Q: What does GGA-PBEsol give for Nb$_2$Zr$_3$O$_{10}$ (space group R-3m, #166) (external pressure of 2 GPa) (remark: doubtful)?
A: The density of states within about 0.4 eV of the Fermi level is 0.496 states/eV per atom.

Q: What does r²SCAN give for Au2CuSn3 (space group P63/mmc) (-1.5% biaxial strain in the (0001) plane)?
A: The density of states within about 0.4 eV of the Fermi level is 0.324 states/eV per atom, the energy relative to the unstrained cell is 5.445 meV/atom and the mean in-plane stress, positive in tension is -2.508 GPa.